DFT results

r²SCAN gives BaMgAlSn2 (I-4m2) a resistivity–mean free path product along the worst axis of 34.4 ×10⁻¹⁶ Ω m².

r²SCAN gives MgHf2Pd3 (P4/mmm) a resistivity–mean free path product along the worst axis of 17.1 ×10⁻¹⁶ Ω m².

r²SCAN+rVV10 predicts that ZrBi (P4/nmm) has a resistivity–mean free path product along the worst axis of 39.0 ×10⁻¹⁶ Ω m².

r²SCAN gives Fe2 V1 Zn1 (P4/mmm) a resistivity–mean free path product along the worst axis of 158 ×10⁻¹⁶ Ω m².